Computed values

With rev-vdW-DF2, we obtain for Bi2Se2IBr [Pmn21] a hole eff. mass (directional harmonic avg.) of 0.869 m0.
Calculations on the Sb_{Hg} defect (site 2 of 3) in HgS [P63mc] (1 out of 18) with DFT-r2SCAN yield a substitutional energy of 1.29 eV.
Calculations on Al3As2Sb [Imm2] with PET-OMAD-S (machine-learned potential) yield a lowest optical phonon frequency at Γ (imaginary shown as negative) of 73.89 cm^-1.
Calculations on a (001)-oriented MnSe surface [Fm-3m] (slab thickness = 12.8 Å) with DFT-PBE (remark: doubtful: it includes the strain energy of another functional's geometry) yield a specific surface energy of 0.09 J/m^2.
Calculations on MgZn5O6 [P3m1] with DFT-r2SCAN yield a calculated maximum gap around the Fermi energy of 1.495 eV and a calculated HOMO-LUMO gap of 1.495 eV.
Calculations on ordered Ba0.5Sr0.5SiN2 [Cmc21] with DFT-PBEsol yield a calculated electronic band gap of 2.76 eV.
Calculations on MnP-type NiSi [Pnma] with DFT-PBE yield a DOS within ~0.4 eV of E_F of 0.291 states/eV per atom.
Calculations on Ge2SiN4 [Cc] with SevenNet-0 (machine-learned potential) yield an E_form of -0.38 eV atom⁻¹.
With LAK, we obtain for the Re_{W} defect in NbS2Te2W [P-6m2] (1 out of 4) (remark: doubtful: it includes the strain energy of another functional's geometry) a substitutional energy of 1.25 eV.
Calculations on the Ti_{Ga} defect in ordered In1.5Ga0.5O3 [R3] (1 out of 4) with DFT (LDA) (remark: doubtful: it includes the strain energy of another functional's geometry) yield a substitutional energy of -3.05 eV.
With DFT-PBEsol, we obtain for the neutral Ti_{Zr} defect in ordered Zr0.4Ti0.6N [C2/m] (supercell size: 30 atoms) a DOS within ~0.4 eV of E_F of 0.410 states/eV per atom.
Calculations on BaSrCa2F8 [P2/m] with DFT-PBEsol yield a mean separation ⟨d⟩ between barium and its 8 closest neighbors of 2.593 angstrom and a mean separation ⟨d⟩ between strontium and its 8 closest neighbors of 2.487 angstrom.
With DFT-PBE, we obtain for ordered K0.25Rb0.75H [Pm-3m] an E_form of -0.31 eV atom⁻¹.
Calculations on ordered Cd0.25Zn0.75S0.75Te0.125Se0.125 [Pm] with Stillinger-Weber (force field) yield a V/N of 22.5 Å³ per atom.
Calculations on orthorhombic GeSe with optB88-vdW (remark: doubtful: it includes the strain energy of another functional's geometry) yield an E_form of -0.28 eV atom⁻¹. When it is measured, the formation enthalpy is -50.3 kJ/mol (298.15 K).
With CHGNet 0.3.0 (machine-learned potential), we obtain for a (110)-oriented chalcopyrite CuGaSe2 surface (slab thickness = 4.0 Å) a specific surface energy of 0.22 J/m^2.
With DFT-r2SCAN, we obtain for the Sb_{Si} defect (site 4 of 6) in ordered Ge0.4Si0.6 [Cm] (1 out of 18) a substitutional energy of 1.14 eV.
With DFT-PBEsol, we obtain for the (100) surface of Ga3Al2PSb4 [Imm2] (4.2 Å film) an EA of 4.31 eV.
With DFT-PBEsol, we obtain for the B_{Si} defect in Ge2PbSi [P-4m2] (1 out of 8) a cell length a of 4.091 angstrom, a lattice constant c of 6.015 angstrom, an average distance from the dopant site to its 4 nearest neighbors of 2.143 angstrom and a ΔV/V (per-atom volumes) of -2.653 %.
Calculations on a two-dimensional structure of AsBiF2N2 [C2/c] (1-layer slab) with PBE+D3(BJ) yield a cleavage energy E_cl of 0.32 J/m^2.
Calculations on ordered W0.5Mo0.5S1.5Se0.5 [Cm] with r²SCAN+D3(BJ) yield an E_form of -0.94 eV atom⁻¹.
With DFT-PBE, we obtain for a neutral N interstitial in YSc2In3N6 [P3m1] (36-atom cell) (remark: doubtful: the moment doesn't fit the electron count, so bands are partly filled on this k-mesh) a total spin magnetic moment of the cell of 0.886 Bohr magnetons and a highest spin moment of any atom of 0.235 Bohr magnetons.
Calculations on the (010) surface of orthorhombic NiGe [Pnma] (6.9 Å film) with DFT (LDA) yield a work function Φ of 4.90 eV.
With DFT-PBEsol, we obtain for ordered In0.5Al0.25Ga0.25Sb [Pm] (remark: doubtful) a Θ_D (elastic) of 217.8 K.